Simulation summary

formula, case, functional, remark, Ta 4f7/2 chemical shift referenced to the substrate's own Ta 4f7/2 line [eV]
"TaN(100) (cubic, clean, distorted)", "surface Ta atom (bonded to 5 N, and to 2 C of the adsorbate; 0.6 Å below the adsorbate-free surface's top heavy atom) beside intact adsorbed aniline, θ = 0.65 nm⁻²", RPBE ΔSCF on r2SCAN+rVV10 geometries, "its lab check passed, but had no case like this; the thin slab distorts; the surface is metastable, as it has a lower form; the slab is probably too thin, so it may be 0.4 eV off", -0.24